CH3NH2(ads) → CH3(ads) + NH2(ads) on Si-terminated t-MoSi2(112)
functional: harmonic transition-state theory on r2SCAN+rVV10//rev-vdW-DF2
remark: the same calculation in rev-vdW-DF2 missed its lab check on barriers
log10 of the forward rate constant in s⁻¹ at 200 °C: -5.5
log10 of the forward rate constant in s⁻¹ at 300 °C: -2.3
log10 of the forward rate constant in s⁻¹ at 400 °C: 0.0
log10 of the backward rate constant in site⁻¹ s⁻¹ at 300 °C and unit coverages: -15.5
log10 of the reaction probability per incident gas molecule at 300 °C: -7.3

bixbyite In2O3 (Ia-3), interstitial H, in the growth that favours it most, with chemical potentials relative to the elements of -0.71 eV for H
functional: r2SCAN with HSE06 band edges + a hydrogenic model with r2SCAN's band mass
remark: a lower state may be missing; not checked against measurements
formation energy (charge 0, Fermi level at VBM): 0.71 eV

w-ZnO with a 180° domain wall on (11-20), armchair IDB, +1% biaxial strain in the c-plane
functional: r2SCAN+rVV10
remark: not checked against measurements; small changes of the gap are unreliable
calculated energy gap (of a single domain, on the supercell's k-mesh): 1.22 eV
calculated energy gap (with the walls, on the supercell's k-mesh): 1.22 eV
ΔE_VBM relative to a single domain: 0.03 eV
Ec − Ec(single domain): 0.02 eV

amorphous porous organosilicate (SiCOH) with a 2:3 molar ratio of methyl groups to silicon (Si27C18O45H54 structural model), one Ar atom, at the bottleneck of one simulation cell, centered 2.87 Å from the nearest atom of the unperturbed glass, shortest guest–host contact Ar···H 2.98 Å
functional: rev-vdW-DF2 on r2SCAN+rVV10 geometries
remark: not checked against measurements; the glass is a bond-switching model; the top is approximate, as no saddle converged
permeation barrier (highest point on the lowest-barrier path through the glass, relative to the free gas): -0.10 eV
bottleneck energy of the easiest diffusion path through the glass, relative to the most stable site: 0.06 eV

BN (F-43m, #216), Zn_{i}, Δμi = 0 for all elements, relative to the elemental phases
functional: DFT-HSE06
remark: a lower state may be missing; not checked against measurements
defect formation enthalpy with the Fermi energy at midgap: 14.75 eV
most stable charge state with the Fermi level at midgap: 2 e
formation energy (charge +2, Fermi level at VBM): 8.96 eV

Au (Fm-3m), Mn on Au's site at the 1/2⟨110⟩ 60° dislocation, Burgers vector 1/2⟨110⟩, line along ⟨110⟩, glide plane (111), one defect per 8.7 Å of line
functional: RPBE on PBEsol geometries
remark: the same calculation in r2SCAN missed its lab check in other metals; only the best place tried, as it's hardly bound or is repelled
Eb to the dislocation, positive if attractive: 0.00 eV

rutile cell of 8 TiO2 formula units in which silicon replaces 1 of the titanium atoms, Cm phase under (110) epitaxial strain to match MoO2
functional: HSE06 on r2SCAN+rVV10 geometries
remark: not checked against measurements; for one orientation of the dopants
calculated energy gap: 3.77 eV

amorphous In-Ga-Zn oxide (In:Ga:Zn = 1:1:4), Ga atom (neighbours O at 1.85, 1.85 and 1.87 Å; nearest metal Zn at 3.07 Å; 1.76 Å from the defect) with the most spin in its sphere at an O vacancy (charge +1; the missing O was bonded to 1 Ga and 2 Zn; nearest metals Ga at 1.8 Å, Zn at 2.0 Å, Zn at 2.3 Å, Zn at 3.1 Å and Zn at 3.1 Å)
functional: DFT-r2SCAN
remark: a learned potential made the glass; this form is never the stable one in HSE06
s-projected atomic spin population (PAW sphere): 0.101 electrons
atomic p spin population (PAW sphere): 0.106 electrons
l = 2 spin population in the atom's PAW augmentation sphere: 0.005 electrons

Bi_6 cluster on the clean distorted cubic TaN(100) surface, non-reacted adsorption configuration
functional: r2SCAN+rVV10
remark: this method missed its lab check; a larger cell may hold a lower, longer shape; the slab's magnetism may be an artefact; a soft, vacancy-free slab, unlike the real crystal
energy of the heaped or upright form less the flat-lying form: 0.95 eV

gas-phase protolysis Ir(C2H4)2Cp + HCOOH → Ir(C2H4)2(HCOO) + CpH
functional: transition-state theory with Eckart tunneling on PW6B95-D3(BJ)//ωB97X-D3(BJ)
remark: the same calculation in ωB97M-V missed its lab check on rates
log10(k∞/cm³ molecule⁻¹ s⁻¹) at 100 °C: -31.6
log10(k∞/cm³ molecule⁻¹ s⁻¹) at 200 °C: -28.2
log10(k∞/cm³ molecule⁻¹ s⁻¹) at 300 °C: -25.9
log10(k∞/cm³ molecule⁻¹ s⁻¹) at 400 °C: -24.3

amorphous multicomponent oxide with In, Ga and Zn cations in a mole ratio of 4:2:3, In atom (bonded to 5 O and 1 H; to 6 O without the defect; 2.40 Å from the defect) at interstitial H (charge -1; as H on metal; nearest metals Zn at 1.6 Å, In at 1.9 Å, In at 2.4 Å, In at 3.1 Å and In at 3.2 Å)
functional: DFT-r2SCAN
remark: such values missed their lab check, which had only other elements; a learned potential made the glass; usually not the lowest form at this charge; includes a lasting rearrangement of the glass
¹¹⁵In quadrupolar coupling constant C_Q: -212 MHz
EFG asymmetry parameter η: 0.60

Pt(111) without adsorbates, one impact of a neutral 14.3 eV Xe atom, 45° off-normal incidence, aimed along a line 1.31 Å from one top-layer Pt atom and 1.61 Å from another, substrate temperature 0 K, depths relative to the highest substrate atom, negative above it
functional: r2SCAN molecular dynamics
remark: one trajectory, not a mean
distance of the incident particle from the nearest target atom 1.3 fs into the simulation: 4.44 Å
distance of the incident particle from the nearest target atom 16.5 fs into the simulation: 3.85 Å
distance of the incident particle from the nearest target atom 30.6 fs into the simulation: 3.34 Å
distance of the incident particle from the nearest target atom 44.7 fs into the simulation: 2.89 Å
distance of the incident particle from the nearest target atom 59 fs into the simulation: 2.53 Å
distance of the incident particle from the nearest target atom 73.9 fs into the simulation: 2.36 Å

*CH3CHO → *CH2CHO + *H over Mo(110)
functional: rev-vdW-DF2
remark: this method missed its lab check
activation barrier relative to the adsorbed reactant: 0.31 eV
apparent activation barrier, referenced to the gas-phase reactant: -1.82 eV

the gas-phase reaction Sb(NEtMe)3 + NH3 → Sb(NH2)(NEtMe)2 + HNEtMe
functional: ωB97M(2)//PBE0-D3(BJ)
remark: not checked against measurements
ΔrH(298 K): 5.7 kJ/mol

baddeleyite-type HfO2, Ni_{Hf}, charge -1, spin 1/2, about C1 symmetry, nucleus: O with 1 Ni at 2.02 Å and 3 Hf at 2.16 to 2.26 Å, 2.02 Å from the atom with the most spin
functional: DFT-HSE06
remark: the ground state is unsure
smallest-magnitude principal value of the ¹⁷O hyperfine tensor: -7.09 MHz
principal component of A(¹⁷O) with the second-largest magnitude: -8.54 MHz
¹⁷O A-tensor eigenvalue of largest magnitude: 9.19 MHz
core correction A1c to the ¹⁷O Fermi-contact hyperfine coupling: -5.50 MHz

uncovered (0001) face of ruthenium, N atom (in C8H20N2Si; bonded to H, C and Si) of reacted SiH2(NHtBu)2 (split into C8H21N2Si (on Ru) and H (on Ru)), surface coverage 0.63 nm⁻²
functional: RPBE ΔSCF on r2SCAN+rVV10 geometries
remark: not checked against measurements; other products may be lower
core-level N 1s binding-energy shift (relative to N bonded to H, C and Si in gaseous SiH2(NHtBu)2, after adding the adsorbate-free surface's work function): -0.74 eV